First-principles data

C<sub>14</sub>H<sub>10</sub>N<sub>6</sub>S<sub>4</sub>Zn in P2<sub>1</sub>2<sub>1</sub>2, P<sub>N</sub>, Wyckoff site 4c, atomic coordinates 0.05, 0.88, 0.98; r²SCAN+rVV10 with HSE06 band edges; donor level (+/0) above E<sub>v</sub>: 1.29 eV; donor level (+/0) below E<sub>c</sub>: 1.34 eV
wurtzite AlN in P63mc, Be on Al's site next to C on N's site; PBE0 (remark: Be_Al–C_N(+4) may not be converged); transition level (4+/0) above E<sub>v</sub>: 1.42 eV
chalcopyrite MgSnP<sub>2</sub>, V<sub>P</sub>; DD-RSH-CAM; transition level (3+/+) above E<sub>v</sub>: 0.11 eV; transition level (3+/+) below E<sub>c</sub>: 2.14 eV; donor level (+/0) above E<sub>v</sub>: 1.02 eV; donor level (+/0) below E<sub>c</sub>: 1.22 eV; acceptor level (0/-) above E<sub>v</sub>: 1.37 eV; acceptor level (0/-) below E<sub>c</sub>: 0.88 eV
kawazulite (Bi<sub>2</sub>Te<sub>2</sub>Se), F<sub>Se</sub>; DD-RSH-CAM; donor level (+/0) above E<sub>v</sub>: 0.58 eV; donor level (+/0) below E<sub>c</sub>: 0.00 eV
Ca<sub>5</sub>Ga<sub>6</sub>O<sub>14</sub> (calcium gallium oxide) in Cmc2<sub>1</sub>, O<sub>i</sub>; r²SCAN with HSE06 band edges; double acceptor level (-/2-) above E<sub>v</sub>: 2.45 eV; double acceptor level (-/2-) below E<sub>c</sub>: 2.45 eV
low quartz (SiO<sub>2</sub>), As<sub>Si</sub>; DFT (r2SCAN); transition level (+/-) above E<sub>v</sub>: 3.46 eV
Ba<sub>2</sub>Hf<sub>3</sub>O<sub>8</sub> (barium hafnium oxide) in C2/m, Hf<sub>i</sub>; r²SCAN with HSE06 band edges (remark: further charges may be stable); transition level (4+/3+) above E<sub>v</sub>: 3.95 eV; transition level (4+/3+) below E<sub>c</sub>: 1.76 eV; triple donor level (3+/2+) above E<sub>v</sub>: 4.86 eV; triple donor level (3+/2+) below E<sub>c</sub>: 0.84 eV
NaYRuH<sub>6</sub> (sodium yttrium ruthenium hydride) in F-43m, Ru<sub>Y</sub>; r²SCAN with HSE06 band edges (remark: further charges may be stable); donor level (+/0) above E<sub>v</sub>: 1.80 eV; donor level (+/0) below E<sub>c</sub>: 2.15 eV; acceptor level (0/-) above E<sub>v</sub>: 2.40 eV; acceptor level (0/-) below E<sub>c</sub>: 1.55 eV; double acceptor level (-/2-) above E<sub>v</sub>: 3.52 eV; double acceptor level (-/2-) below E<sub>c</sub>: 0.43 eV